Calculated properties

Compound, Symmetry, Method, Result
RbCuBr₃, "I4/mmm, #139", r2SCAN+rVV10, elastic constant C11 46.9 GPa; elastic constant C12 18.9 GPa; elastic constant C13 8.8 GPa; elastic constant C33 29.2 GPa; elastic constant C44 10.0 GPa; elastic constant C66 1.5 GPa
Mg₂PSe, "R3m, #160", DFT (r2SCAN), elastic constant C11 133 GPa; elastic constant C12 50.3 GPa; elastic constant C13 24.5 GPa; elastic constant C33 143 GPa; elastic constant C44 28.6 GPa; elastic constant C14 1.2 GPa
Ti₃AlC₄, "Pm-3m, #221", DFT (r2SCAN), elastic constant C11 479 GPa; elastic constant C12 129 GPa; elastic constant C44 143 GPa
La₂ZnMnO₆, "C2/m, #12", r2SCAN+U, elastic constant C46 -26.7 GPa